When Fe on B's site at the coherent twin boundary on (111) in BAs in F-43m (a rotation twin, charge 0) is calculated with r²SCAN (remark: not checked against measurements), the segregation energy at the site closest to the fault plane (negative = bound) is 0.058 eV, the E_seg at the most stable site near the fault, negative for binding is -0.016 eV and the Δγ per 1% of sites (dilute random solution estimate) is 3.5 mJ/m².
When one scandium atom incorporated on the cobalt sublattice of CoSi at 0.9 Å below the Co/Si-terminated (100) face (relaxed Sc position: off-site) is calculated with RPBE on rescaled rev-vdW-DF2 geometries (remark: the same calculation in rev-vdW-DF2 missed its lab check on pure metals), the ΔE_seg (this site minus the equivalent site at 4.3 Å depth) is -2.27 eV.
When substitutional S on the Ru site at the (111) intrinsic stacking fault in Ru in Fm-3m is calculated with PBEsol on rescaled r2SCAN geometries (VASP) (remark: not checked against measurements; the reference site may not be converged; a lower structure may be missing), the segregation energy at the site closest to the fault plane (negative = bound) is 0.445 eV and the E_seg at the most stable site near the fault, negative for binding is -0.025 eV.
When Pt substituting for Hf at the cation-centred (111) coherent twin boundary in HfN in Fm-3m is calculated with RPBE on r2SCAN geometries (remark: not checked against measurements; the reference site may not be converged; a lower structure may be missing), the segregation energy at the site closest to the fault plane (negative = bound) is 0.198 eV and the segregation energy on the site near the fault that is lowest in r2SCAN but not in this method, negative if bound is 0.216 eV.
When Ni on Ru's site at the antiphase boundary on (112) in RuAl in Pm-3m (with a shift of 1/2[11-1], after sliding sideways from the ideal structure) is calculated with PBEsol on r2SCAN geometries (remark: not checked against measurements), the segregation energy on the site near the fault that is lowest in r2SCAN but not in this method, negative if bound is 0.247 eV.
We ran HSE06 on r2SCAN geometries on substitutional Bi on the C site at the (111) intrinsic stacking fault in C in Fd-3m (defect charge 0, associated charge carrier included, high-doping limit) (remark: not checked against measurements) and found that its segregation energy at the site closest to the fault plane (negative = bound) is -1.139 eV.
When substitutional Pt on the Nb site at the maximum of the generalized stacking fault energy (GSFE) curve for 1/2[1-11] slip on the (110) plane in Nb in Im-3m is calculated with RPBE on r2SCAN geometries (remark: not checked against measurements), the segregation energy at the site closest to the fault plane (negative = bound) is 0.242 eV and the E_seg at the most stable site near the fault, negative for binding is 0.048 eV.
We ran RPBE on r2SCAN geometries on Fe on Ta's site at the top of the slip by 1/2[1-11] on (110) in Ta in Im-3m (remark: not checked against measurements; this method finds another magnetic state) and found that its segregation energy at the site closest to the fault plane (negative = bound) is 0.044 eV.